Computed values

Mn2ScYCSi2 (010) [Cm, No. 8], 7.4 Å thick layer; HSE06 hybrid DFT (remark: doubtful: it includes the strain energy of another functional's geometry); surface energy: 1.62 J/m2
SnGe4Se4Te (11-20) [R3m, No. 160], 4.0 Å thick layer; r2SCAN meta-GGA; ionization potential: 5.05 eV
NiPdPtMo [P4mm, No. 99]; r²SCAN+rVV10; density of states within about 0.2 eV of the Fermi level: 0.775 states/eV per atom; mean Fermi velocity: 4.354 10⁵ m/s
BaI4 [P-1], (100) surface, 5.7 Å film; MS1; ionization potential: 6.52 eV
RhPt3 [Pm-3m]; v2-sregTM; density of states within about 0.2 eV of the Fermi level: 1.762 states/eV per atom; mean Fermi velocity: 3.433 10⁵ m/s
SrGeN2 [P21/c, No. 14]; r2SCAN meta-GGA; electron effective mass: 0.31 m_e
γ-MoC [P-6m2], Ge substituting for Mo, 1 in 18; MS-PBEl; density of states within about 0.4 eV of the Fermi level: 0.286 states/eV per atom
CuAgLa2, slab model of the (110) surface, thickness ~8 Å, Au replacing the outermost Ag atoms; v2-sregTM; work function: 3.04 eV